{"formula": "the gas-phase dissociation AlMe(NCO) → Al(NCO) + CH3", "xc": "r2SCAN-D4//ωB97X-D3(BJ)", "remark": "not checked against measurements", "bond cleavage energy at 0 K [eV]": 1.66}
{"formula": "monoclinic HfO2", "sg": "P21/c", "case": "Sr on Hf's site, net spin 0 μB at charge 0 and 1 μB at charge -1, in a metastable form at charge 0", "xc": "DD-r2SCAN", "remark": "one charge is never the lowest (negative U); the host also self-traps holes; such barriers missed their lab check, and real ones can be far lower", "classical thermal barrier for hole capture from the 1D configuration-coordinate model, starting charge state -1 [eV]": 0.21}
{"formula": "transition state in the aqueous oxidation of the Ge-H bond of GeH3-H by HO2⁻", "case": "3 further explicit waters, etchant at 1 mol/L, one-step oxidation; at this point: Ge-O forms, H-O forms, Ge-H breaks, O-O breaks and H transfer", "xc": "ωB97M-V/SMD//B3LYP-D4", "remark": "probably too high, as this functional overestimates saddles with a long O-O bond", "WBI of the Ge–H bond to the leaving group": 0.61, "IAO partial charge of the central Ge [e]": 0.41, "IAO charge q(H) of the leaving atom [e]": 0.07, "Wiberg bond order of the Ge–O bond being formed": 0.20}
{"formula": "aqueous cleavage of the Si-Si bond of SiH(OH)-SiH2 in the ring SiH(OH)(SiH2)3 (a cluster model of amorphous silicon) by HF", "case": "plus 3 explicit H2O, etchant conc. 1 M, proceeding associatively", "xc": "PBE0-D3(BJ)/SMD//B3LYP-D4", "remark": "this method missed its lab check", "ΔG of the reactant complex vs. separated reactants (25 °C) [kJ/mol]": 16.5, "Gibbs free energy of the first transition state (Si-F bond formation and H transfer) relative to the separated reactants at 25 °C [kJ/mol]": 54.9, "Gibbs free energy of the first intermediate (adduct) relative to the separated reactants at 25 °C [kJ/mol]": 38.0, "G_rel of the second TS (Si–Si bond rupture, 25 °C, zero at the isolated reactants) [kJ/mol]": 51.7, "Gibbs energy of the 2nd intermediate with respect to the infinitely separated reactants at 25 °C (bond ruptured, new group attached to the centre) [kJ/mol]": 17.6, "Gibbs free energy of the product complex relative to the separated reactants at 25 °C [kJ/mol]": -116.1}
{"formula": "surface-bound MoO2Cl on silicon-terminated Mo5Si3(110)", "xc": "detailed balance with unit sticking on r2SCAN+rVV10//rev-vdW-DF2", "remark": "the same calculation in rev-vdW-DF2 missed its lab check on binding energies", "log10(k_d/s⁻¹) for desorption at 200 °C": -26.2, "log10(k_d/s⁻¹) for desorption at 300 °C": -18.3, "log10(k_d/s⁻¹) for desorption at 400 °C": -12.8}
{"formula": "gaseous WCl5(NH2)", "xc": "PBE0-D3(BJ)", "μ [D]": 3.44, "highest occupied molecular orbital (HOMO) energy [eV]": -8.39, "calculated frontier orbital energy gap [eV]": 3.65, "zero-point vibrational energy (ZPVE) [kJ/mol]": 87.7, "molar entropy under standard conditions of pressure, 298 K [J/(mol K)]": 433, "harmonic wavenumber of the strongest infrared band [cm^-1]": 687}
{"formula": "interstitial oxygen in amorphous gallium zinc oxide (Ga:Zn = 2:1)", "case": "at a site where it rests at charge 0 as a peroxide ion, with O bonded to Ga at 1.89 Å, Ga at 2.00 Å, Zn at 2.45 Å, and O bonded to Zn at 1.97 Å, Ga at 2.07 Å, Fermi level at the conduction band minimum, against ½O2", "xc": "DFT (r2SCAN)", "remark": "a learned potential made the glass; not checked against measurements, and a related check on crystals missed; a single hole may be bound too weakly; one site in one model", "E_form, charge state -1 [eV]": -0.03}
{"formula": "amorphous In-Ga-Zn oxide (In:Ga:Zn = 1:3:2)", "case": "Ga atom (bonded to 5 O; 3.55 Å from the defect) at an O vacancy (charge +2; the missing O was bonded to 2 In and 1 Zn; nearest metals In at 2.2 Å, In at 2.5 Å, Zn at 2.7 Å, Ga at 3.4 Å and Ga at 3.5 Å)", "xc": "LAK on r2SCAN geometries", "remark": "such values missed their lab check; a learned potential made the glass; includes a lasting rearrangement of the glass; the sign means little, as η is near 1", "C_Q (e²qQ/h) of ⁷¹Ga [MHz]": -18.3}
{"formula": "gas-phase oxidative addition WCp2 + H2O → WHCp2(OH)", "xc": "ωB97X-D3(BJ)", "Hirshfeld atomic charge q(W) in the product [e]": 0.32}
{"formula": "clean TiN(100)", "case": "reaction [C4H10O3P]* + Ru(tmm)(CO)3 → [C4H10O3P]Ru(tmm)(CO)2* + CO (Ru(tmm)(CO)3 = tricarbonyl(trimethylenemethane)ruthenium) at a full inhibitor layer of butylphosphonic acid (bound by BuPO3H2 → PC4H10O3* + ½ H2; 5.6 per nm²), less one molecule per cell,, at a gas pressure of 10 Pa, in a 1.78 nm² simulation cell", "xc": "transition-state theory on optB88-vdW//r2SCAN+rVV10", "remark": "not checked against measurements; from a constrained structure, not a true saddle; with estimated vibrations", "lg(k/s⁻¹) for the reaction starting from the adsorbed state, 250 °C": -27.5}
{"formula": "interstitial F at the asymmetric 52.2° grain boundary (3 -4 0)/(2 -11 10) (Σ75) in fcc Cu", "case": "site ranked 45 of 62 from the most stable by a learned potential, 1.04 solute atoms per nm²", "xc": "r2SCAN + Landauer transport", "remark": "this method missed its lab check on pure metals' clean boundaries; the solute changed the boundary's structure", "segregation-induced change in GB specific resistance [fΩ m²]": 0.118, "resistance-area product [fΩ m²]": 0.313, "mean reflection coefficient for electrons [%]": 26.8, "ballistic Landauer conductance per unit area [×10¹⁵ S/m²]": 0.8550}
{"formula": "hexagonal La2O3", "sg": "P-3m1", "case": "vacancy of O next to interstitial H, in its lowest form at each charge", "xc": "DFT (r2SCAN)", "remark": "the spin is unsure; the supercell may bias an open shell's anisotropy; not checked against measurements", "lowest of the three principal elastic dipole components, charge -2, Fermi level pinned to the VBM (positive = lattice dilation) [eV]": 1.3, "middle principal elastic dipole moment at charge -2, Fermi level at VBM (sign convention: positive expands the crystal) [eV]": 8.2, "largest elastic dipole eigenvalue at charge -2, Fermi energy at the valence-band maximum (positive if the lattice expands) [eV]": 8.2}
{"formula": "bixbyite In2O3", "case": "Bi substituting for In, charge state +2, at the In site with 6 O neighbors at 2.18 Å", "xc": "DFT (r2SCAN)", "mean QTAIM charge q(O) of 6 atoms 2.1 Å from the centre of the defect [e]": -1.21, "mean QTAIM charge q(In) of 6 atoms 3.4 Å from the centre of the defect [e]": 1.93, "mean QTAIM charge q(In) of 3 atoms 3.9 Å from the centre of the defect [e]": 1.94}
{"formula": "polar Pca2₁ phase of ZrO2 with 6.25 cat.% Mg and compensating vacancies on 3.12% of O sites", "case": "cell and ions relaxed to zero stress, single Zr30Mg2O62 SQS cell", "xc": "DFT (r2SCAN)", "remark": "not checked against measurements", "a [Å]": 5.257, "b lattice parameter [Å]": 5.077, "c [Å]": 5.110}
{"formula": "β-Si3N4(0001) with 6.0 NH2/nm² and 6.0 NH/nm²", "case": "band of the N-H stretch of NH bonded to two Si (one mode per cell) at the reacting site before the step N-HfCl3* + NH3 → N-HfCl2(NH2)* + HCl (earlier: HfCl4 binds at N-H and loses Cl as HCl), 1.5 nm² per periodic cell", "xc": "DFT-PBEsol", "remark": "such values missed their lab check in r2SCAN+rVV10", "wave number (harmonic) [cm^-1]": 3383}
{"formula": "BuPO3H2 adsorbed on hydroxylated anatase TiO2(001), with 4.7 terminal OH per nm²", "case": "undissociated, 0.78 molecules/nm²", "xc": "HSE06-D3//r2SCAN+rVV10", "remark": "not checked against measurements; the real surface's reconstruction is left out", "ΔE_ads (negative means binding) [eV]": -1.81}